Calculated properties

tetragonal Ag5Pd4 in I4/mmm, (001) facet, 7.9 Å slab by DFT (PBEsol) => vacuum work function 4.85 eV
MnN3SrZr, thin film exposing the (110) face, around 9 Å in thickness, indices relative to the ordered structure's axes, outermost Sr exchanged for Ba by DFT (PBEsol) => net spin moment 0.17 Bohr magnetons per atom